DFT results

When Sn2GeS6 (R-3, #148) (under 3 GPa) is calculated with rev-vdW-DF2, the CBM effective mass is 0.32 m_0. We ran r2SCAN on In2AlGa2P4As (Cm) (+2.4% uniaxial strain along [100], other dimensions held) and found that its CBM effective mass is 0.11 m_0. When Na4Cu2PSb (Amm2) is calculated with PBEsol, the CBM effective mass is 0.25 m_0. When BaBiPO6 (P312, #149) is calculated with r2SCAN, the CBM effective mass is 0.51 m_0.